First-principles data

Niobium on the hafnium site next to yttrium on the hafnium site in monoclinic hafnium(IV) oxide [P2_1/c, monoclinic] (charge +1, spin 1/2, about C1 symmetry, nucleus: Nb with 7 O at 1.88 to 2.24 Å, part of the defect, 3.71 Å from the atom with the most spin) was studied in r2SCAN on HSE06 geometries (remark: not checked against measurements; the sign means little, as η is near 1), where its quadrupole coupling eQVzz/h of ⁹³Nb equals -66.1 MHz.